According to rev-vdW-DF2, the band of the scissor of SiH2 bonded to Cl and Si (one mode per cell) at the reacting site before the step SiH2Cl* → SiH* + HCl(g) (at two bonded surface atoms (Si-SiH2Cl and Si-H)) on otherwise H-terminated Si(110) (1.3 nm² surface cell) has a harmonic wavenumber of 892 cm-1.
According to r²SCAN+rVV10, the band of the Si-O stretch of OH bonded to Si (mixed with the motion of the slab's own bonds; the lower in wavenumber of 2 such; one mode per cell) at the reacting site after the step O-H* + Mo(NtBu)2(NMe2)2 → O-Mo(NtBu)2(NMe2)* + HNMe2 on α-cristobalite SiO$_2$(101) slab bearing 4.9 single silanols (≡Si-OH) per square nanometer of surface (1.6 nm² surface cell) (remark: such values missed their lab check in r2SCAN+rVV10; the product may have lower forms) has a harmonic wavenumber of 906 cm-1 and a harmonic wavenumber with D in place of H of 910 cm-1.